Q: What does PBEsol + Landauer transport give for C at the Σ9 symmetric tilt GB in fcc Cu with boundary plane (221) and tilt axis [1-10] (interstitial, 1.3 solute atoms/nm²) (remark: the same calculation in r2SCAN missed its lab check on pure metals' clean boundaries)?
A: The specific resistance added to the clean boundary's is 0.071 fΩ m², the specific resistance is 0.317 fΩ m², the mean electron reflection probability is 26.5 % and the Landauer conductance per area is 0.8373 ×10¹⁵ S/m².